Computed values

We ran a mean-field microkinetic model on optB88-vdW//rev-vdW-DF2 (worse than guessing on published processes) on thermal ALD of Ti5Si3 on Si/Ti-terminated Ti5Si3(0001) from TiI4, then SiCl4, then H2 (doses: 10 Pa for 2 s then 100 Pa for 10 s then 100 Pa for 10 s, with 5 s purges) (remark: this model missed its lab check; some by-products' volatility is assumed; etching; that may be false, as this functional puts deposition too far uphill) and found that its net Si growth per cycle (300 °C) is -0.78 atoms/nm² and its net Ti growth per cycle (300 °C) is -1.3 atoms/nm².